Simulation summary

Calculations on CSi7 (space group Amm2, no. 38) with PBEsol yield a computed band gap of 0.0 eV.
Calculations on Sc2InN3 (space group Immm) with r2SCAN yield a computed band gap of 1.6 eV.
Calculations on MnPtF6 (space group R-3) with HSE06 yield a computed band gap of 3.8 eV.
With LDA, we obtain for Ir4Ga3Ge (space group P4/mmm, no. 123) a computed band gap of 0.0 eV.
With HSE06, we obtain for Ag2Bi2SeTe3 (space group C2/m) a computed band gap of 0.5 eV.
With PBEsol, we obtain for InGa3PBi3 (space group Amm2, no. 38) a computed band gap of 0.0 eV.
With MS-PBEl, we obtain for Cu3Ni (space group Pmm2) a computed band gap of 0.0 eV. As measured, Cu0.75Ni0.25 (alloy, Fm-3m) has a band gap of 0 eV (metallic, no gap).
Calculations on BaO4 (space group P2/m, no. 10) (using the CaO4 cell parameters) with LDA yield a computed band gap of 0.0 eV.
With DD-RSH-CAM, we obtain for HfZrPtSe6 (space group Cm, no. 8) a computed band gap of 1.2 eV.
With HSE06, we obtain for TaNbWCu3 (space group Pm, no. 6) a computed band gap of 0.0 eV.
With HSE12s, we obtain for Ta3VRh4 (space group I4/mmm) a computed band gap of 0.0 eV.
With HSE06, we obtain for Cs2HfCl4Br2 (space group C2/m, no. 12) (+3% (100) biaxial strain, out-of-plane dimension fixed) a computed band gap of 5.0 eV.
Calculations on GaAl3N3P (space group Amm2, no. 38) (-1.5% axial strain along [010] at fixed cross-section) with r2SCANh yield a computed band gap of 0.6 eV.
With PBEsol, we obtain for γ''-NbNi3 (space group I4/mmm, no. 139) (+1% axial strain along [110] at fixed cross-section) a computed band gap of 0.0 eV.
Calculations on In3Al2SbTe6 (space group C2/m) with PBEsol yield a computed band gap of 0.0 eV.
With LDA, we obtain for AlNbO4 (space group P2/c, no. 13) a computed band gap of 3.4 eV.